We ran HSE on BaCdOSe [P6_3mc, #186] and found that its computed band gap Eg is 2.66 eV.